Task: estimate the hybrid DFT (HSE06) result for Cu2AgZnLi10 (C2, monoclinic).
Answer: density of states within about 0.4 eV of the Fermi energy 0.317 states/eV per atom and E_mix (ref. Li5AgCu and Li5ZnCu, both Imm2) -4.554 meV atom⁻¹

Q: What does hybrid DFT (HSE06) give for the (100) facet of PdMnSrAs2 (I-4m2, tetragonal) (6.2 Å thick film)?
A: The density of states within about 0.2 eV of the Fermi energy is 0.346 states/eV per atom, the spin polarisation in the vicinity of the Fermi level is 28.40 % and the maximum site-projected spin moment is 4.041 μB.

Task: estimate the r2SCAN+SOC result for a bismuth-on-silicon substitution (BiSi) in WSi (P4/nmm, tetragonal) (sublattice concentration 1/16).
Answer: density of states within about 0.4 eV of the Fermi energy 0.277 states/eV per atom

Q: What does DFT (PBEsol) give for a neutral vacant yttrium site (VY) (next to 10 Al, 2 Au, 3 Pd and 2 Y) in Al4AuPdY2 (Amm2, orthorhombic) (vs. pure elements, 32 atoms/cell)?
A: The ΔEf is 3.3 eV.

Task: estimate the DFT (r2SCAN) result for FeCo5Pd2 (P3m1).
Answer: net magnetic moment μ 1.6 μB/atom

Q: What does r2SCAN+D3(BJ)-ATM give for a neutral vacant nitrogen site (VN) (site 2 of 8) in In2Zn3Ge3N8 (Pm, monoclinic) (32-atom simulation cell) (remark: doubtful)?
A: The total spin moment ms of the cell is 0.401 μB and the maximum site-projected spin moment is 0.031 μB.

Q: What does rVV10 give for Fe substituting for Mo in α-MoO3 (Pnma) (25% Fe)?
A: The theoretical energy gap between occupied and unoccupied states is 0.000 eV.

Q: What does DFT (r2SCAN) give for the (101) facet of Au3TiMg2 (P4/mmm, tetragonal) (12.1 Å thick film)?
A: The theoretical band-gap energy is 0.0 eV.